| Compound | System | Theory | Shortest Ta-Ru distance from the solute [Å] | Bader charge of the Ta solute [e] | Voronoi volume of the Ta solute [Å³] |
|---|---|---|---|---|---|
| hcp-Ru STGB (11-23)[1-100] with Ta solute | preferred segregation site, areal solute density 1/0.83 nm⁻² | r²SCAN | 2.69 | 1.41 | 15.9 |